interstitial oxygen in low-density amorphous InGaZnO4 (5.24 g/cm³), site whose q = 0 relaxed structure is a peroxide, In–O distances 2.15 and 2.43 Å to one O and 2.15 and 2.23 Å to its partner, n-type limit with E_F at the CBM, ½O2 reservoir by DD-PBE0 (remark: a learned potential made the glass; not checked against measurements, and a related check on crystals missed; one site in one model; includes a lasting rearrangement of the glass) -> energy of formation for charge state -2 -2.32 eV
corundum (aluminum oxide), Br(O) center, q = +1, without phonon-carrier scattering, orientational average by HSE06 (partly with r2SCAN force constants) + T-matrix and Boltzmann transport (remark: the same calculation in r2SCAN missed its lab check on dopants that give free carriers; the defect's scattering is probably a little low) -> k_L (300 K, defect conc. 1e17 cm⁻³) 37.3 W m-1 K-1, κ_lat(300 K) at a defect concentration of 1×10¹⁸ cm⁻³ 37.1 W m-1 K-1, phonon thermal conductivity at 300 K and a defect density of 1 × 10¹⁹ cm⁻³ 35.6 W m-1 K-1, phononic thermal conductivity at 300 K with 1 × 10²⁰ defects per cubic centimeter 27.4 W m-1 K-1, k_L (300 K, defect conc. 1e21 cm⁻³) 13.8 W m-1 K-1
rutile TiO2 with 2 W for Ti and 1 Ti vacancy in 8 formula units, lowest arrangement found, stress-free, space group C2/m, the ideal rutile cell's axes a ≤ b by r2SCAN+rVV10 (remark: this method missed its lab check; its symmetry isn't settled; undoped rutile TiO2 comes out much too soft) -> a-axis soft-mode frequency 3 1/cm, soft-mode frequency ω_s in the b direction 3 1/cm, frequency of the soft mode polarized along c 286 1/cm, proportion of the ionic dielectric response along a arising from the soft phonon 0.59, fraction of the b-axis ionic permittivity due to the soft mode 0.59, relative contribution of the soft mode to the lattice dielectric constant along c 0.74
model native oxide of Cu: Cu2O(100), bridging OH coverage 5.6 per nm², reaction O-H* + MoCl5 → O-MoCl4* + HCl at a full inhibitor layer of butanethiol (bound by BuSH + OH* → C4H9S* + H2O; 5.6 per nm²), less one molecule per cell,, 1.43 nm² surface unit cell, gas-phase pressure of 10 Pa by transition-state theory on rev-vdW-DF2//r2SCAN+rVV10 (remark: not checked against measurements; with estimated vibrations) -> activation energy of the reaction from the adsorbed state, from the local Arrhenius slope at 400 °C 1.02 eV, log10 of the rate constant from the adsorbed state in s⁻¹ at 400 °C 5.6, log10(k_−1/s⁻¹) for the reverse step at 400 °C 9.3, log10 of the reaction probability at 400 °C -5.8
one added water molecule (whole or as two hydroxyls) in amorphous In2O3, at a site beside a void where it rests at charge 0 as two hydroxyls, with O bonded to In at 2.14 Å, In at 2.20 Å, and O bonded to In at 2.15 Å, In at 2.22 Å, In at 2.23 Å by HSE06 (relaxed in HSE06) (remark: a learned potential made the glass; not checked against measurements, and a related check on crystals missed; one site in one model) -> energy of two hydroxyls relative to the intact molecule -0.72 eV
bare InP(110), Hf atom (bonded to 4 Cl, and to P of the surface) of intact adsorbed HfCl4, coverage 0.68 per nm² by r2SCAN ΔSCF on r2SCAN+rVV10 geometries (remark: its lab check passed, but had no case like this; its calibration, in a metal, may not carry over; less sure, as electrons probably drifted into a level that the hole pulls down; less sure for a transition metal in a compound) -> Hf 4f7/2 core-level binding energy (CLBE, from the surface's pre-adsorption vacuum level, aligned to one measured peak) 21.84 eV
polar orthorhombic (Pca21) ZrO2 with N on 3.12% of the anion sites and H on 3.12% of the anion sites, fully relaxed Zr32O60N2H2 supercell, single-domain, x_1 along the long axis and x_3 along P, with P referenced to fluorite by r2SCAN+rVV10 (remark: not checked against measurements) -> piezoelectric charge coefficient (d33) -1.5 pm/V, piezoelectric charge coefficient (d31) -2.2 pm/V, piezoelectric charge coefficient (d32) -3.2 pm/V, piezoelectric charge coefficient (d15) -2.5 pm/V, piezoelectric charge coefficient (d24) 8.0 pm/V, d33,f of a substrate-clamped film along the c axis -3.19 pm/V
the reaction CCNC* → C2* + CN* on Al/Co-terminated CoAl(110) by harmonic transition-state theory on RPBE//rev-vdW-DF2 -> log10(k_1/s⁻¹), forward step, T = 200 °C 3.4, log10(k_1/s⁻¹), forward step, T = 300 °C 5.0, log10(k_1/s⁻¹), forward step, T = 400 °C 6.1
SiClI2 on δ-Ni2Si(100), Ni-terminated, in the b < a < c axis setting by rev-vdW-DF2 (remark: this method missed its lab check; a bond is so stretched that an adsorbate may be little more than its pieces; some starts fell apart, so it may be short-lived) -> formation energy ΔE_f with respect to gaseous HCl, SiH4, HI and H2 -4.86 eV
the gas-phase dissociative electron attachment e⁻ + CF2=CFCH=CH2 → C2F3 + C2H3⁻, parent molecule: 1,1,2-trifluoro-1,3-butadiene by B2GP-PLYP-D3(BJ)//ωB97X-D3(BJ) (remark: not checked against measurements) -> thermodynamic threshold (T = 0 K) 4.75 eV
gas-phase reaction SbH2(NiPr2) → SbH3 + iPrN=CMe2 by transition-state theory on PBE0-D3(BJ) (remark: not checked against measurements) -> log10 of the first-order rate coefficient at the high-pressure limit, in s⁻¹, at 200 °C -14.5, log10 of the first-order rate coefficient at the high-pressure limit, in s⁻¹, at 300 °C -9.6, log10 of the first-order rate coefficient at the high-pressure limit, in s⁻¹, at 400 °C -6.2
a-In–Ga–Zn–O with cation ratio In:Ga:Zn = 2:2:1, O atom (bonded to 3 In and 1 Zn; 3.00 Å from the defect) at interstitial H (charge -1; as H on metal; nearest metals In at 1.9 Å, In at 2.0 Å, In at 2.8 Å, In at 3.1 Å and In at 3.4 Å) by r2SCAN (remark: not checked against measurements; a learned potential made the glass; usually not the lowest form at this charge; without the cell's charged background, about 0.2 eV higher per unit of positive charge; with the core hole its sign may differ) -> O 1s BE shift (initial state only) vs. mean O BE of the defect-free film -0.33 eV, O 1s binding energy shift in the initial-state approximation, relative to the same atom without the defect -0.11 eV
surface reaction CH3CH_ads → CH3C_ads + H_ads on Al3Sc(111), Al/Sc termination by harmonic transition-state theory on optB88-vdW//rev-vdW-DF2 (remark: the same calculation in rev-vdW-DF2 missed its lab check on barriers) -> log10(k_1/s⁻¹), forward step, T = 200 °C 1.5, log10(k_1/s⁻¹), forward step, T = 300 °C 3.7, log10(k_1/s⁻¹), forward step, T = 400 °C 5.2, log10 k_b (s⁻¹ per site, unit coverages) at 300 °C 6.7
Si dangling bond (backed by two Ge and one Si) with Al in place of the Si near the interface of HfO2/SiO2 on Si0.75Ge0.25(001) strained to Si, d = 0.6 Å from interface 4 into Si0.75Ge0.25, lower Si0.75Ge0.25(001)/SiO2 interface by TASK (remark: one site in one model; one charge is only metastable; the defect moves or rebonds away from this site; the same calculation in HSE06 missed its lab check) -> defect transition level (-1/-2) above E_V of Si0.75Ge0.25 -0.77 eV
gaseous CrO2Cl2, name: dichlorodioxochromium by r2SCAN-D4//ωB97X-D3(BJ) (remark: not checked against measurements; the double hybrid and the other functionals disagree) -> ionization energy without geometry relaxation 11.73 eV, adiabatic IE with rearrangement upon ionization 11.72 eV, vertical EA 2.95 eV, adiabatic electron affinity 3.53 eV, vertical detachment energy (VDE) of the anion 3.80 eV
a-In–Ga–Zn–O with cation ratio In:Ga:Zn = 1:1:4, Zn atom (neighbours O at 2.02, 2.03, 2.03 and 2.07 Å; nearest metal Zn at 2.88 Å; 1.96 Å from the defect) at an O vacancy (charge +1; the missing O was bonded to 1 Ga and 2 Zn; nearest metals Ga at 1.8 Å, Zn at 2.0 Å, Zn at 2.3 Å, Zn at 3.1 Å and Zn at 3.1 Å) by HSE06 on r2SCAN geometries (remark: a learned potential made the glass; this form is never the stable one in HSE06) -> local s spin magnetization inside the PAW sphere 0.006 electrons, l = 1 projected spin population in the atom's PAW augmentation sphere 0.010 electrons, d-orbital spin population in the atom's PAW sphere 0.011 electrons